HSE06 predicts that ordered Cs0.5Li0.5RuO4 [C2/m, No. 12] has a calculated direct gap E_g^dir of 1.13 eV.

GW (G0W0 from r2SCAN) gives GaGeTe [R-3m, No. 166] a calculated direct gap E_g^dir of 1.11 eV, a quasiparticle weight at the valence band maximum of 0.77, a Z_CBM of 0.77, a bandgap calculated with spin–orbit coupling (SOC) of 1.04 eV and a calculated minimum direct band gap with spin-orbit coupling of 1.04 eV.

HSE06 predicts that CdNpVO6 [C2/c] has a calculated direct gap E_g^dir of 2.95 eV.

HSE06 gives Bi3AsTe3S3 [R3m] a calculated direct gap E_g^dir of 0.40 eV and a bandgap calculated with spin–orbit coupling (SOC) of 0.00 eV.